First-principles data

When the band of the rock of CH3 bonded to C (mixed with the C-C stretch of CH3 bonded to C; the 3rd highest in wavenumber of 4 such; 6 modes per cell) at the reacting site after the step O-H* + Mo(NtBu)2(NMe2)2 → O-Mo(NtBu)2(NMe2)* + HNMe2 on SiO2(101) (α-cristobalite, 4.9 single silanols/nm²) (1.6 nm² cell) is calculated with r2SCAN+rVV10 (remark: the product may have lower forms), the share of the named motion in the band is 73 %.